PET-OMAD-S (machine-learned potential) gives AgS2Sc in P-3m1 a bulk modulus B_0 of 83 GPa.

PET-OMAD-S (machine-learned potential) gives B2 CoGa in Pm-3m a bulk modulus B_0 of 181 GPa.

PBEsol gives CdO6TiW in P312 a bulk modulus B_0 of 131 GPa.

PET-OMat-S+D3(BJ) (machine-learned potential) gives Ca2Cd3Se6Sr in C2 a bulk modulus B_0 of 56 GPa.